Calculated properties

rhombohedral calcium titanate (CaTiO3) in R3m, rhombohedral
functional: WC
computed smallest valence-to-conduction band gap at the same k-point: 2.960 eV
experimental value: CaTiO3 (orthorhombic perovskite, Pnma): smallest direct gap 3.5 eV (Gamma-Gamma, approximate)